Computed values

- rutile SnO2, nitrogen on the oxygen site (NO), charge +2, spin 1/2, about C1 symmetry, nucleus: Sn with 6 O at 1.99 to 2.29 Å, 3.3 Å from the atom with the most spin: HSE06 hybrid DFT (remark: this charge is never the stable one; the isotropic part lacks core polarization) tin-119 hyperfine tensor eigenvalue with the smallest absolute value -68.1 MHz, principal ¹¹⁹Sn hyperfine coupling constant of intermediate magnitude -69.6 MHz, tin-119 hyperfine tensor eigenvalue with the largest absolute value -103 MHz